Calculated properties

r²SCAN ΔSCF on r²SCAN+rVV10 geometries predicts that a surface Ti atom (bonded to 5 O, and to O of the adsorbate; 0.7 Å below the adsorbate-free surface's top heavy atom) beside intact adsorbed acetone on bare anatase TiO2(101) (coverage 0.86 per nm²) (remark: less sure for a transition metal in a compound) has a Ti 2p3/2 relative binding energy (substrate line set to zero) of 0.07 eV, an initial-state Ti 2p3/2 chemical shift referenced to the substrate signal of -0.11 eV and a final-state (screening) contribution to the Ti 2p3/2 binding energy shift from the substrate line of 0.18 eV.